With DFT-PBEsol, we obtain for Ti2PtAl3 (R-3m) a lowest optical phonon at the zone centre (negative if imaginary) of 91.03 cm⁻¹.
Calculations on TlCuMg4 (I422, No. 97) with PET-OMat-S (machine-learned potential) yield a lowest optical phonon at the zone centre (negative if imaginary) of 73.05 cm⁻¹.
With DFT-PBEsol, we obtain for NiIrMo2 (Pmmm, No. 47) a lowest optical phonon at the zone centre (negative if imaginary) of 130.6 cm⁻¹, an electron-phonon coupling constant λ of 0.470 and an electrons' mean free path at 300 K of 6.631 nm.
With PET-OMat-S (machine-learned potential), we obtain for Hf2ZrTi3N6 (C2/m) a lowest optical phonon at the zone centre (negative if imaginary) of 82.70 cm⁻¹.